Computed values

Compound; Space group; Method; Result
In3Pd4La; R-3m; r2SCAN; "mean La Bader volume 22.7 Å³; mean Pd Bader volume 21.2 Å³; mean In Bader volume 17.9 Å³"
Y4As3S; I4/mmm; r2SCAN; K0 86 GPa
Au4GeBi2; P21/m; r2SCAN; N(EF) including spin-orbit coupling 0.38 per eV per atom
SrPt2In2; I4/mmm; r2SCAN; "smallest platinum–platinum separation d_min 2.62 Å; shortest Pt–In bond length 2.74 Å; shortest Sr–Pt bond length 3.41 Å"
Ra2PoSe2; I4/mmm; r2SCAN+rVV10; cell volume per atom 37.6 Å³/atom
Cs2GeBr5F; I4mm; r2SCAN+rVV10; "me* in the ab plane 0.45 m_e; electron effective mass along the c axis 0.54 m_e"
Sc6NiS4; Cmcm; r2SCAN; "Ni 3d projected DOS at the Fermi level (states/eV per Ni atom) 0.37; Sc 3d projected DOS at the Fermi level (states/eV per Sc atom) 0.62; S 3p projected DOS at the Fermi level (states/eV per S atom) 0.056"
Cs2SrThSe4; P2/m; r2SCAN+rVV10; elastic modulus c46 7.9 GPa